crystal & space group & functional & remark & result \\
\hline
FeHoO3 perovskite & - & r2SCAN+U & - & 5d-projected electron count per Ho site in the occupied bands 1.2; Ho 5d-band center vs. VBM (occupied states) -3.15 eV; 3d-projected electron count per Fe site in the occupied bands 5.7; Fe 3d-band center vs. VBM (occupied states) -5.44 eV; 2p-projected electron count per O site in the occupied bands 5.1; O 2p-band center vs. VBM (occupied states) -2.51 eV \\
YRu2SiP & I4mm & r2SCAN & - & interband ε_2 at 3 eV 10; interband ε_2 at 5 eV 9.1 \\
La3Rh3Ga & Cmcm & r2SCAN & - & reflectance dip wavelength 400 nm; dip reflectance 49 % \\
(VO)3(AsO4)2·2H2O & P-1, No. 2 & r2SCAN+U & - & hole effective mass along a direction 23° from [1−10] 4.3 m_e; hole effective mass along a direction 2° from [110] 20 m_e \\
Ba2AsP & Cm & r2SCAN+rVV10 & - & formation energy -1.23 eV/atom \\
B4Fe3O12Sm & R32, No. 155 & r2SCAN+U & 4f levels left out; 4f moments left out & pressure derivative of the band gap 16.3 meV/GPa; calculated hydrostatic deformation potential of the gap (dE_g/dlnV) -2.81 eV; calculated V(∂E_g^dir/∂V) -2.87 eV; d ln μ/d ln V of the magnetic moment μ 0.04; B 172 GPa \\
Lu2Co3Si5 & C2/c & r2SCAN & - & C44 99.1 GPa; C55 88.5 GPa; C66 114 GPa; C15 9.8 GPa; C25 2.1 GPa; C35 0.0 GPa \\
AgS8Ta4 & P63/mmc, No. 194 & r2SCAN & - & Ag 4d partial density of states at the Fermi level per eV per Ag atom 0.11; Ta 5d partial density of states at the Fermi level per eV per Ta atom 0.91; S 3p partial density of states at the Fermi level per eV per S atom 0.14 \\
PbS4Yb2 & Pnma, No. 62 & r2SCAN+rVV10 & - & calculated band gap 0.00 eV \\
Cl6LiTlZr & P-31c, No. 163 & r2SCAN+rVV10 & - & volume per atom 27.9 A^3/atom \\
AsFeTa & Pnma, No. 62 & r2SCAN & - & 4p-projected electron count per As site in the occupied bands 3.6; DOS-weighted average of E − E_F over occupied As 4p states -5.78 eV \\
CoEu2O2Se2Zn & P3m1, No. 156 & r2SCAN & - & Co atomic magnetic moment μ(Co) -2.04 Bohr magnetons \\
C14H11Br2N & P21, No. 4 & r2SCAN+rVV10 & - & C11 13.3 GPa; C12 9.2 GPa; C13 7.4 GPa; C22 24.7 GPa; C23 10.6 GPa; C33 20.0 GPa \\
K17Fe5O16 & Cm & r2SCAN+U & - & magnetic polarization J 0.083 T \\
CaCu2In2 & C2/m, No. 12 & r2SCAN & - & nearest-neighbour Cu–Cu distance 2.50 angstrom; closest Cu–In contact distance 2.64 angstrom; closest Ca–Cu contact distance 3.01 angstrom \\
Sr2PtCu3Sb4 & P-4m2 & r2SCAN & - & Sr 4d partial density of states at the Fermi level per eV per Sr atom 0.25; Pt 5d partial density of states at the Fermi level per eV per Pt atom 0.43; Cu 3d partial density of states at the Fermi level per eV per Cu atom 0.13; Sb 5s partial density of states at the Fermi level per eV per Sb atom 0.035; Sb 5p partial density of states at the Fermi level per eV per Sb atom 0.47 \\